Relaxed structures from a DFT study of SiH3Cl adsorbed on Co/Si-terminated CoSi(100) precovered with 4.3 PF3 per nm²

They can include metastable forms and reference structures, such as a clean host or a free molecule. Learned potentials proposed many of the starting structures, and made any amorphous part.

A slab (ClCo48F15H3P5Si49), relaxed in rev-vdW-DF2 with the first 48 atoms held:
121
Lattice="12.4992 0 0 -3.1248 9.3744 0 0 0 27.5" pbc="T T F"
Co 0 2.219 6
Co 6.25 2.219 6
Co 3.125 5.344 6
Co 9.374 5.344 6
Co 0 8.469 6
Co 6.25 8.469 6
Si 0.983 0 6.055
Si 7.232 0 6.055
Si 4.107 3.125 6.055
Si 10.357 3.125 6.055
Si 0.983 6.25 6.055
Si 7.232 6.25 6.055
Si 4.687 0.58 6.874
Si 10.937 0.58 6.874
Co 2.468 1.562 6.929
Co 8.718 1.562 6.929
Si 1.562 3.704 6.874
Si 7.812 3.704 6.874
Co -0.657 4.687 6.929
Co 5.593 4.687 6.929
Si -1.562 6.829 6.874
Si 4.687 6.829 6.874
Co 2.468 7.812 6.929
Co 8.718 7.812 6.929
Co 4.687 2.468 8.21
Co 10.937 2.468 8.21
Co 1.562 5.593 8.21
Co 7.812 5.593 8.21
Co -1.562 8.718 8.21
Co 4.687 8.718 8.21
Si 0.58 1.562 8.264
Si 6.829 1.562 8.264
Si 3.704 4.687 8.264
Si 9.954 4.687 8.264
Si 0.58 7.812 8.264
Si 6.829 7.812 8.264
Co 5.344 0 9.138
Co 11.594 0 9.138
Si 3.125 0.983 9.084
Si 9.374 0.983 9.084
Co 2.219 3.125 9.138
Co 8.469 3.125 9.138
Si 0 4.107 9.084
Si 6.25 4.107 9.084
Co -0.906 6.25 9.138
Co 5.344 6.25 9.138
Si 3.125 7.232 9.084
Si 9.374 7.232 9.084
Co 0.017 2.219 10.419
Co 6.259 2.223 10.424
Co 3.138 5.344 10.419
Co 9.388 5.345 10.42
Co 0.015 8.47 10.424
Co 6.266 8.47 10.417
Si 0.988 0.007 10.49
Si 7.236 0.008 10.485
Si 4.109 3.138 10.5
Si 10.363 3.128 10.491
Si 0.99 6.249 10.495
Si 7.235 6.251 10.488
Si 4.709 0.574 11.291
Si 10.957 0.563 11.294
Co 2.464 1.56 11.347
Co 8.71 1.572 11.336
Si 1.583 3.681 11.305
Si 7.82 3.696 11.295
Co -0.661 4.688 11.341
Si -1.542 6.817 11.29
Si 4.69 6.814 11.291
Co 2.46 7.814 11.348
Co 8.719 7.809 11.338
Co 5.58 4.698 11.356
Co 10.981 2.428 12.6
Co 4.724 2.455 12.611
Co 1.609 5.548 12.605
Co 7.854 5.567 12.597
Co -1.527 8.69 12.601
Co 4.722 8.691 12.581
Si 6.845 7.747 12.828
Si 0.586 1.472 12.909
Si 6.843 1.506 12.869
Si 9.975 4.617 12.867
Si 0.601 7.737 12.869
Si 3.722 4.619 12.951
Si 3.218 0.861 13.407
Si 9.428 0.889 13.41
Si 0.064 4.007 13.425
Si 6.318 4.034 13.449
Si 3.189 7.131 13.449
Si 9.463 7.112 13.417
Co 2.214 2.957 13.58
Co 8.482 3.012 13.555
Co -0.884 6.129 13.553
Co 5.356 6.172 13.561
Co 8.453 9.209 13.574
Co 2.244 9.252 13.553
H 5.552 7.116 14.711
P 5.661 0.183 15.578
P 2.183 2.799 15.644
P 8.822 3.257 15.58
P -0.567 6.405 15.581
P 8.329 9.123 15.638
Si 5.593 5.692 15.821
F 5.378 1.633 16.141
F 10.263 2.94 16.145
H 5.704 4.221 16.101
F 0.889 6.176 16.141
F 7.114 0.006 16.157
F 8.674 4.713 16.174
F -0.805 7.85 16.17
F 2.26 1.355 16.298
F 6.879 9.127 16.287
F 0.925 3.32 16.447
F 8.886 7.874 16.437
F 3.292 3.456 16.541
H 6.78 6.305 16.47
F 12.081 0.864 16.554
F 8.001 2.508 16.694
F -1.338 5.6 16.689
F 1.754 8.768 16.688
Cl 3.956 6.34 16.939

A slab (ClCo48F15H3P5Si49), relaxed in rev-vdW-DF2 with the first 48 atoms held:
121
Lattice="12.4992 0 0 -3.1248 9.3744 0 0 0 27.5" pbc="T T F"
Co 0 2.219 6
Co 6.25 2.219 6
Co 3.125 5.344 6
Co 9.374 5.344 6
Co 0 8.469 6
Co 6.25 8.469 6
Si 0.983 0 6.055
Si 7.232 0 6.055
Si 4.107 3.125 6.055
Si 10.357 3.125 6.055
Si 0.983 6.25 6.055
Si 7.232 6.25 6.055
Si 4.687 0.58 6.874
Si 10.937 0.58 6.874
Co 2.468 1.562 6.929
Co 8.718 1.562 6.929
Si 1.562 3.704 6.874
Si 7.812 3.704 6.874
Co -0.657 4.687 6.929
Co 5.593 4.687 6.929
Si -1.562 6.829 6.874
Si 4.687 6.829 6.874
Co 2.468 7.812 6.929
Co 8.718 7.812 6.929
Co 4.687 2.468 8.21
Co 10.937 2.468 8.21
Co 1.562 5.593 8.21
Co 7.812 5.593 8.21
Co -1.562 8.718 8.21
Co 4.687 8.718 8.21
Si 0.58 1.562 8.264
Si 6.829 1.562 8.264
Si 3.704 4.687 8.264
Si 9.954 4.687 8.264
Si 0.58 7.812 8.264
Si 6.829 7.812 8.264
Co 5.344 0 9.138
Co 11.594 0 9.138
Si 3.125 0.983 9.084
Si 9.374 0.983 9.084
Co 2.219 3.125 9.138
Co 8.469 3.125 9.138
Si 0 4.107 9.084
Si 6.25 4.107 9.084
Co -0.906 6.25 9.138
Co 5.344 6.25 9.138
Si 3.125 7.232 9.084
Si 9.374 7.232 9.084
Co 0.013 2.22 10.418
Co 6.263 2.22 10.425
Co 3.143 5.344 10.418
Co 9.388 5.345 10.422
Co 0.013 8.472 10.42
Co 6.265 8.471 10.421
Si 0.984 0.011 10.489
Si 7.238 0.006 10.494
Si 4.111 3.129 10.493
Si 10.362 3.127 10.493
Si 0.99 6.251 10.483
Si 7.237 6.256 10.491
Si 4.706 0.565 11.302
Si 10.951 0.562 11.303
Co 2.459 1.567 11.344
Si 1.576 3.688 11.297
Si 7.829 3.691 11.296
Co -0.663 4.695 11.341
Co 5.59 4.684 11.346
Si -1.547 6.822 11.288
Si 4.712 6.811 11.294
Co 2.466 7.812 11.332
Co 8.711 7.813 11.345
Co 8.71 1.567 11.353
Co 4.721 2.437 12.602
Co 10.981 2.435 12.602
Co 1.608 5.564 12.589
Co 7.852 5.567 12.596
Co -1.527 8.7 12.593
Co 4.728 8.68 12.602
Si 0.594 7.756 12.828
Si 0.59 1.492 12.895
Si 6.848 1.488 12.895
Si 3.721 4.606 12.89
Si 9.977 4.627 12.864
Si 6.842 7.737 12.897
Si 3.192 0.887 13.428
Si 9.441 0.89 13.441
Si 0.063 4.024 13.425
Si 6.335 3.995 13.43
Si 3.203 7.119 13.401
Si 9.461 7.123 13.419
Co 2.211 2.998 13.563
Co 8.496 3.018 13.572
Co -0.878 6.15 13.551
Co 5.354 6.099 13.564
Co 2.224 9.235 13.569
Co 8.474 9.228 13.571
H 1.907 8.688 14.956
P 2.269 3.135 15.628
P 8.86 3.387 15.58
P 5.414 6.225 15.629
P -0.513 6.513 15.56
P 8.615 9.274 15.637
Si 5.981 0.54 15.754
H 5.7 2.003 15.809
H 7.43 0.229 15.894
F 10.336 3.2 16.113
F 8.624 4.862 16.104
F 0.956 6.294 16.101
F -0.701 7.996 16.076
F 0.32 0.83 16.313
F 3.12 4.283 16.295
F 6.462 7.185 16.313
F 0.934 3.411 16.429
F 4.148 6.752 16.415
F 10.505 0.365 16.506
F 2.821 1.95 16.51
F 5.719 4.954 16.517
F 8.974 7.968 16.453
F -1.276 5.789 16.727
F 8.13 2.646 16.765
Cl 2.012 9.185 17.518

A slab (ClCo48F15H3P5Si49), relaxed in rev-vdW-DF2 with the first 48 atoms held:
121
Lattice="12.4992 0 0 -3.1248 9.3744 0 0 0 27.5" pbc="T T F"
Co 0 2.219 6
Co 6.25 2.219 6
Co 3.125 5.344 6
Co 9.374 5.344 6
Co 0 8.469 6
Co 6.25 8.469 6
Si 0.983 0 6.055
Si 7.232 0 6.055
Si 4.107 3.125 6.055
Si 10.357 3.125 6.055
Si 0.983 6.25 6.055
Si 7.232 6.25 6.055
Si 4.687 0.58 6.874
Si 10.937 0.58 6.874
Co 2.468 1.562 6.929
Co 8.718 1.562 6.929
Si 1.562 3.704 6.874
Si 7.812 3.704 6.874
Co -0.657 4.687 6.929
Co 5.593 4.687 6.929
Si -1.562 6.829 6.874
Si 4.687 6.829 6.874
Co 2.468 7.812 6.929
Co 8.718 7.812 6.929
Co 4.687 2.468 8.21
Co 10.937 2.468 8.21
Co 1.562 5.593 8.21
Co 7.812 5.593 8.21
Co -1.562 8.718 8.21
Co 4.687 8.718 8.21
Si 0.58 1.562 8.264
Si 6.829 1.562 8.264
Si 3.704 4.687 8.264
Si 9.954 4.687 8.264
Si 0.58 7.812 8.264
Si 6.829 7.812 8.264
Co 5.344 0 9.138
Co 11.594 0 9.138
Si 3.125 0.983 9.084
Si 9.374 0.983 9.084
Co 2.219 3.125 9.138
Co 8.469 3.125 9.138
Si 0 4.107 9.084
Si 6.25 4.107 9.084
Co -0.906 6.25 9.138
Co 5.344 6.25 9.138
Si 3.125 7.232 9.084
Si 9.374 7.232 9.084
Co 0.017 2.22 10.42
Co 6.261 2.221 10.422
Co 3.134 5.343 10.422
Co 9.393 5.345 10.419
Co 0.016 8.472 10.422
Co 6.261 8.468 10.418
Si 0.988 0.006 10.49
Si 7.235 0.001 10.491
Si 4.108 3.135 10.492
Si 10.365 3.128 10.49
Si 0.99 6.254 10.5
Si 7.235 6.253 10.483
Si 4.707 0.569 11.291
Si 10.951 0.564 11.293
Co 2.459 1.561 11.348
Co 8.712 1.568 11.341
Si 1.584 3.684 11.31
Si 7.828 3.694 11.289
Co -0.655 4.69 11.341
Co 5.583 4.691 11.345
Si -1.538 6.819 11.291
Si 4.688 6.807 11.301
Co 8.715 7.814 11.333
Co 2.46 7.813 11.354
Co 10.98 2.43 12.599
Co 4.718 2.454 12.595
Co 1.608 5.559 12.618
Co 7.857 5.565 12.585
Co -1.522 8.69 12.601
Co 4.717 8.68 12.594
Si 6.846 1.509 12.849
Si 6.836 7.743 12.837
Si 0.585 1.475 12.896
Si 3.715 4.615 12.922
Si 9.974 4.616 12.861
Si 0.609 7.739 12.906
Si 3.224 0.861 13.405
Si 9.431 0.89 13.426
Si 0.065 4.01 13.422
Si 6.329 4.011 13.421
Si 9.451 7.122 13.401
Si 3.182 7.14 13.486
Co 2.207 2.951 13.605
Co 8.484 3.012 13.56
Co -0.9 6.122 13.552
Co 5.375 6.128 13.55
Co 8.45 9.217 13.567
Co 2.247 9.278 13.553
H 5.837 6.906 14.75
P 5.741 0.294 15.558
P 8.744 3.343 15.588
P -0.816 6.327 15.608
P 8.382 9.098 15.628
P 2.011 2.643 15.651
Si 5.009 5.595 15.734
F 5.634 1.807 16.022
H 4.857 4.134 16
F 7.197 0.005 16.102
F 10.216 3.545 16.128
F 0.531 2.459 16.194
F 8.104 4.655 16.205
Cl 3.098 6.405 16.228
F -0.282 7.687 16.194
F 2.618 1.315 16.28
F 7.672 7.837 16.274
F 10.733 0.812 16.472
F 0.051 5.359 16.504
F 10.355 6.265 16.463
F -2.801 9.05 16.494
F 8.266 2.357 16.715
F 2.495 3.601 16.802
H 5.862 6.115 16.837
F 1.82 9.067 16.77

A slab (ClCo48F15H3P5Si49), relaxed in rev-vdW-DF2 with the first 48 atoms held:
121
Lattice="12.4992 0 0 -3.1248 9.3744 0 0 0 27.5" pbc="T T F"
Co 0 2.219 6
Co 6.25 2.219 6
Co 3.125 5.344 6
Co 9.374 5.344 6
Co 0 8.469 6
Co 6.25 8.469 6
Si 0.983 0 6.055
Si 7.232 0 6.055
Si 4.107 3.125 6.055
Si 10.357 3.125 6.055
Si 0.983 6.25 6.055
Si 7.232 6.25 6.055
Si 4.687 0.58 6.874
Si 10.937 0.58 6.874
Co 2.468 1.562 6.929
Co 8.718 1.562 6.929
Si 1.562 3.704 6.874
Si 7.812 3.704 6.874
Co -0.657 4.687 6.929
Co 5.593 4.687 6.929
Si -1.562 6.829 6.874
Si 4.687 6.829 6.874
Co 2.468 7.812 6.929
Co 8.718 7.812 6.929
Co 4.687 2.468 8.21
Co 10.937 2.468 8.21
Co 1.562 5.593 8.21
Co 7.812 5.593 8.21
Co -1.562 8.718 8.21
Co 4.687 8.718 8.21
Si 0.58 1.562 8.264
Si 6.829 1.562 8.264
Si 3.704 4.687 8.264
Si 9.954 4.687 8.264
Si 0.58 7.812 8.264
Si 6.829 7.812 8.264
Co 5.344 0 9.138
Co 11.594 0 9.138
Si 3.125 0.983 9.084
Si 9.374 0.983 9.084
Co 2.219 3.125 9.138
Co 8.469 3.125 9.138
Si 0 4.107 9.084
Si 6.25 4.107 9.084
Co -0.906 6.25 9.138
Co 5.344 6.25 9.138
Si 3.125 7.232 9.084
Si 9.374 7.232 9.084
Co 0.017 2.221 10.419
Co 6.259 2.218 10.421
Co 3.14 5.347 10.417
Co 9.391 5.343 10.419
Co 0.015 8.47 10.423
Co 6.261 8.469 10.42
Si 0.987 0.009 10.489
Si 7.235 0.004 10.489
Si 4.107 3.135 10.496
Si 10.364 3.129 10.491
Si 0.994 6.251 10.497
Si 7.234 6.251 10.484
Si 4.703 0.568 11.293
Si 10.954 0.566 11.295
Co 2.457 1.564 11.347
Co 8.71 1.571 11.338
Si 1.585 3.689 11.304
Si 7.819 3.693 11.291
Co -0.656 4.694 11.338
Co 5.583 4.687 11.345
Si -1.541 6.821 11.287
Si 4.697 6.808 11.305
Co 8.714 7.812 11.334
Co 2.465 7.811 11.355
Co 4.716 2.442 12.602
Co 10.979 2.431 12.601
Co 1.625 5.558 12.614
Co 7.853 5.565 12.585
Co -1.527 8.693 12.597
Co 4.723 8.697 12.597
Si 6.833 7.763 12.82
Si 0.584 1.477 12.907
Si 6.841 1.504 12.863
Si 9.973 4.622 12.858
Si 0.602 7.743 12.873
Si 3.739 4.612 12.958
Si 3.201 0.871 13.419
Si 9.427 0.897 13.425
Si 0.06 4.017 13.413
Si 6.317 4.001 13.441
Si 9.463 7.116 13.404
Si 3.219 7.135 13.453
Co 2.206 2.973 13.579
Co 8.479 3.02 13.55
Co -0.888 6.135 13.553
Co 5.401 6.13 13.558
Co 8.452 9.212 13.57
Co 2.236 9.259 13.559
H 6.369 6.363 14.688
P 5.606 0.252 15.581
P 2.064 2.975 15.644
P 8.817 3.323 15.571
P -0.605 6.436 15.58
P 8.402 9.093 15.636
Si 4.97 6.394 15.826
F 5.364 1.726 16.093
F 10.275 3.077 16.123
F 8.618 4.784 16.127
H 3.492 6.514 16.072
F -0.884 7.885 16.146
F 7.034 0.044 16.219
F 0.846 6.241 16.173
F 0.613 3.075 16.279
F 8.407 7.662 16.324
F 10.28 0.295 16.424
H 5.576 7.598 16.449
F 0.15 0.367 16.527
F 2.577 1.752 16.501
F 2.712 4.12 16.502
F 8.04 2.551 16.697
F -1.379 5.641 16.692
F 1.649 8.883 16.69
Cl 5.603 4.793 17

A slab (ClCo48F15H3P5Si49), relaxed in rev-vdW-DF2 with the first 48 atoms held:
121
Lattice="12.4992 0 0 -3.1248 9.3744 0 0 0 27.5" pbc="T T F"
Co 0 2.219 6
Co 6.25 2.219 6
Co 3.125 5.344 6
Co 9.374 5.344 6
Co 0 8.469 6
Co 6.25 8.469 6
Si 0.983 0 6.055
Si 7.232 0 6.055
Si 4.107 3.125 6.055
Si 10.357 3.125 6.055
Si 0.983 6.25 6.055
Si 7.232 6.25 6.055
Si 4.687 0.58 6.874
Si 10.937 0.58 6.874
Co 2.468 1.562 6.929
Co 8.718 1.562 6.929
Si 1.562 3.704 6.874
Si 7.812 3.704 6.874
Co -0.657 4.687 6.929
Co 5.593 4.687 6.929
Si -1.562 6.829 6.874
Si 4.687 6.829 6.874
Co 2.468 7.812 6.929
Co 8.718 7.812 6.929
Co 4.687 2.468 8.21
Co 10.937 2.468 8.21
Co 1.562 5.593 8.21
Co 7.812 5.593 8.21
Co -1.562 8.718 8.21
Co 4.687 8.718 8.21
Si 0.58 1.562 8.264
Si 6.829 1.562 8.264
Si 3.704 4.687 8.264
Si 9.954 4.687 8.264
Si 0.58 7.812 8.264
Si 6.829 7.812 8.264
Co 5.344 0 9.138
Co 11.594 0 9.138
Si 3.125 0.983 9.084
Si 9.374 0.983 9.084
Co 2.219 3.125 9.138
Co 8.469 3.125 9.138
Si 0 4.107 9.084
Si 6.25 4.107 9.084
Co -0.906 6.25 9.138
Co 5.344 6.25 9.138
Si 3.125 7.232 9.084
Si 9.374 7.232 9.084
Co 0.015 2.214 10.418
Co 6.26 2.224 10.422
Co 3.146 5.341 10.42
Co 9.388 5.353 10.42
Co 0.004 8.471 10.425
Co 6.267 8.47 10.42
Si 7.237 0.007 10.486
Si 4.111 3.131 10.495
Si 10.362 3.129 10.483
Si 0.989 6.252 10.485
Si 7.24 6.263 10.499
Si -2.146 9.371 10.506
Si 4.698 0.571 11.292
Si 10.95 0.563 11.3
Co 8.702 1.579 11.326
Si 1.583 3.68 11.291
Si 7.83 3.708 11.29
Co -0.659 4.681 11.325
Co 5.596 4.694 11.345
Si -1.555 6.811 11.304
Si 4.709 6.814 11.295
Co 2.465 7.816 11.33
Co 2.458 1.555 11.356
Co 8.705 7.812 11.373
Co 4.717 2.438 12.606
Co 10.972 2.442 12.589
Co 1.616 5.553 12.585
Co 7.868 5.58 12.616
Co -1.548 8.667 12.627
Co 4.725 8.69 12.592
Si 0.599 7.767 12.827
Si 0.587 1.472 12.898
Si 6.841 1.499 12.871
Si 3.718 4.604 12.889
Si 9.988 4.647 12.881
Si 6.833 7.745 12.912
Si 3.196 0.867 13.446
Si 9.409 0.911 13.396
Si 0.072 3.974 13.397
Si 6.324 4.004 13.414
Si 3.194 7.129 13.405
Co -0.795 6.098 13.523
Si 9.426 7.144 13.541
Co 2.237 9.245 13.549
Co 2.212 2.98 13.569
Co 8.473 3.031 13.551
Co 5.34 6.104 13.57
Co 8.424 9.28 13.58
H 0.068 6.169 14.771
H 9.388 6.881 15.261
Si -1.534 6.539 15.533
P 5.683 0.025 15.585
P 11.386 0.194 15.633
P 2.249 3.151 15.628
P 8.677 3.352 15.577
P 5.405 6.16 15.636
F 7.179 0.017 16.095
F 8.396 4.82 16.115
F 9.938 0.515 16.212
F 5.2 1.324 16.345
F -0.368 1.427 16.28
F 10.093 3.198 16.261
F 3.456 3.89 16.32
F 1.091 3.957 16.358
F 4.1 6.54 16.445
F 6.381 7.173 16.354
F 5.801 4.892 16.49
Cl -0.941 8.284 16.464
F 2.252 1.894 16.578
H -1.685 5.548 16.624
F 2.009 8.338 16.611
F 7.827 2.592 16.661
F 8.625 8.517 16.752

A slab (ClCo48F15H3P5Si49), relaxed in rev-vdW-DF2 with the first 48 atoms held:
121
Lattice="12.4992 0 0 -3.1248 9.3744 0 0 0 27.5" pbc="T T F"
Co 0 2.219 6
Co 6.25 2.219 6
Co 3.125 5.344 6
Co 9.374 5.344 6
Co 0 8.469 6
Co 6.25 8.469 6
Si 0.983 0 6.055
Si 7.232 0 6.055
Si 4.107 3.125 6.055
Si 10.357 3.125 6.055
Si 0.983 6.25 6.055
Si 7.232 6.25 6.055
Si 4.687 0.58 6.874
Si 10.937 0.58 6.874
Co 2.468 1.562 6.929
Co 8.718 1.562 6.929
Si 1.562 3.704 6.874
Si 7.812 3.704 6.874
Co -0.657 4.687 6.929
Co 5.593 4.687 6.929
Si -1.562 6.829 6.874
Si 4.687 6.829 6.874
Co 2.468 7.812 6.929
Co 8.718 7.812 6.929
Co 4.687 2.468 8.21
Co 10.937 2.468 8.21
Co 1.562 5.593 8.21
Co 7.812 5.593 8.21
Co -1.562 8.718 8.21
Co 4.687 8.718 8.21
Si 0.58 1.562 8.264
Si 6.829 1.562 8.264
Si 3.704 4.687 8.264
Si 9.954 4.687 8.264
Si 0.58 7.812 8.264
Si 6.829 7.812 8.264
Co 5.344 0 9.138
Co 11.594 0 9.138
Si 3.125 0.983 9.084
Si 9.374 0.983 9.084
Co 2.219 3.125 9.138
Co 8.469 3.125 9.138
Si 0 4.107 9.084
Si 6.25 4.107 9.084
Co -0.906 6.25 9.138
Co 5.344 6.25 9.138
Si 3.125 7.232 9.084
Si 9.374 7.232 9.084
Co 0.016 2.221 10.418
Co 6.261 2.21 10.415
Co 3.143 5.349 10.425
Co 9.385 5.35 10.425
Co 0.016 8.474 10.422
Co 6.264 8.469 10.421
Si 0.987 0.01 10.49
Si 7.236 0.001 10.496
Si 4.108 3.127 10.486
Si 10.362 3.13 10.49
Si 7.233 6.25 10.493
Si 0.991 6.258 10.492
Si 4.706 0.571 11.295
Si 10.957 0.565 11.297
Co 2.46 1.566 11.345
Co 8.714 1.57 11.334
Si 1.577 3.689 11.3
Si 7.82 3.694 11.302
Co -0.667 4.693 11.339
Co 5.609 4.653 11.3
Si -1.541 6.823 11.29
Si 4.699 6.806 11.305
Co 8.713 7.812 11.343
Co 2.469 7.814 11.36
Co 10.988 2.437 12.597
Co 4.728 2.457 12.593
Co 1.599 5.562 12.592
Co 7.851 5.577 12.611
Co -1.522 8.7 12.596
Co 4.737 8.712 12.607
Si 0.596 1.489 12.906
Si 6.846 1.523 12.868
Si 3.722 4.634 12.877
Si 9.976 4.622 12.865
Si 0.606 7.749 12.867
Si 6.847 7.753 12.877
Si 3.208 0.889 13.423
Si 9.444 0.9 13.416
Si 0.069 4.021 13.424
Si 6.317 4.043 13.443
Co 5.324 6.167 13.42
Si 9.464 7.124 13.415
Si 3.218 7.145 13.474
Co 2.226 2.995 13.562
Co 8.498 3.01 13.553
Co -0.883 6.141 13.556
Co 8.473 9.225 13.567
Co 2.233 9.28 13.55
P 5.66 0.178 15.581
P 2.315 3.11 15.624
P 8.811 3.266 15.584
P -0.618 6.469 15.58
P 8.409 9.171 15.634
F 5.556 1.656 16.137
F 10.293 3.119 16.115
F -0.895 7.927 16.128
F 8.479 4.674 16.219
F 0.826 6.279 16.195
F 3.936 9.176 16.204
F 3.272 4.162 16.314
F 10.173 0.141 16.367
F 0.998 3.469 16.43
F 8.693 7.821 16.414
F -0.017 0.731 16.48
F 2.729 1.855 16.493
F 8.116 2.381 16.681
F -1.416 5.689 16.69
F 1.638 8.872 16.681
H -0.236 4.258 19.043
H 0.965 2.131 19.175
Cl 10.573 1.916 19.35
Si -0.161 2.935 19.716
H -0.02 3.104 21.186

A slab (ClCo48F15H3P5Si49), relaxed in rev-vdW-DF2 with the first 48 atoms held:
121
Lattice="12.4992 0 0 -3.1248 9.3744 0 0 0 25" pbc="T T F"
Co 0 2.219 6
Co 6.25 2.219 6
Co 3.125 5.344 6
Co 9.374 5.344 6
Co 0 8.469 6
Co 6.25 8.469 6
Si 0.983 0 6.055
Si 7.232 0 6.055
Si 4.107 3.125 6.055
Si 10.357 3.125 6.055
Si 0.983 6.25 6.055
Si 7.232 6.25 6.055
Si 4.687 0.58 6.874
Si 10.937 0.58 6.874
Co 2.468 1.562 6.929
Co 8.718 1.562 6.929
Si 1.562 3.704 6.874
Si 7.812 3.704 6.874
Co -0.657 4.687 6.929
Co 5.593 4.687 6.929
Si -1.562 6.829 6.874
Si 4.687 6.829 6.874
Co 2.468 7.812 6.929
Co 8.718 7.812 6.929
Co 4.687 2.468 8.21
Co 10.937 2.468 8.21
Co 1.562 5.593 8.21
Co 7.812 5.593 8.21
Co -1.562 8.718 8.21
Co 4.687 8.718 8.21
Si 0.58 1.562 8.264
Si 6.829 1.562 8.264
Si 3.704 4.687 8.264
Si 9.954 4.687 8.264
Si 0.58 7.812 8.264
Si 6.829 7.812 8.264
Co 5.344 0 9.139
Co 11.594 0 9.139
Si 3.125 0.983 9.084
Si 9.374 0.983 9.084
Co 2.219 3.125 9.139
Co 8.469 3.125 9.139
Si 0 4.107 9.084
Si 6.25 4.107 9.084
Co -0.906 6.25 9.139
Co 5.344 6.25 9.139
Si 3.125 7.232 9.084
Si 9.374 7.232 9.084
Co 0.013 2.217 10.414
Co 6.262 2.219 10.417
Co 3.151 5.345 10.415
Co 9.398 5.358 10.418
Co 0.007 8.463 10.427
Co 6.264 8.47 10.426
Si 7.234 0.007 10.486
Si 4.119 3.129 10.49
Si 10.357 3.143 10.481
Si 0.989 6.254 10.474
Si 7.243 6.256 10.494
Si -2.141 9.365 10.498
Si 4.703 0.563 11.298
Si 10.946 0.582 11.277
Co 2.464 1.565 11.333
Co 8.698 1.571 11.331
Si 1.586 3.696 11.274
Si 7.83 3.685 11.301
Co -0.659 4.685 11.325
Co 5.592 4.695 11.344
Si -1.546 6.797 11.335
Si 4.711 6.821 11.294
Co 2.465 7.811 11.336
Co 8.714 7.809 11.375
Co 4.724 2.43 12.606
Co 10.961 2.475 12.576
Co 7.869 5.543 12.584
Co 1.61 5.569 12.561
Co -1.542 8.679 12.627
Co 4.708 8.696 12.597
Si 0.594 1.514 12.83
Si 0.58 7.754 12.815
Si 6.828 1.475 12.902
Si 3.73 4.624 12.863
Si 9.979 4.632 12.939
Si 6.839 7.761 12.868
Si 3.17 0.888 13.422
Si 9.442 0.887 13.384
Si 0.09 3.973 13.381
Si 6.316 4.016 13.424
Si 3.211 7.114 13.415
Co 2.23 3.02 13.542
Si 9.391 7.179 13.527
Co 8.446 9.355 13.506
Co 8.448 2.967 13.596
Co -0.838 6.103 13.605
Co 5.376 6.133 13.572
Co 2.194 9.208 13.58
H 8.956 6.823 15
P 11.811 0.378 15.52
P 2.479 3.295 15.575
Si -1.927 6.421 15.584
P 5.711 6.402 15.606
P 2.039 9.082 15.648
P 8.303 2.741 15.651
Cl 0.203 5.959 15.755
F 0.768 0.468 16.128
F 11.306 1.778 16.06
F 2.751 4.768 16.066
F 8.365 1.263 16.229
F 7.18 6.19 16.166
F 5.468 7.848 16.195
F 3.693 2.614 16.323
H 9.94 5.287 16.274
F 0.585 9.046 16.282
F 6.954 3.195 16.35
H -1.891 7.671 16.363
F 2.631 7.835 16.43
F 5.751 0.817 16.596
F 1.361 2.961 16.634
F 9.27 3.362 16.735
F 4.999 5.59 16.748
F 8.05 8.864 16.661
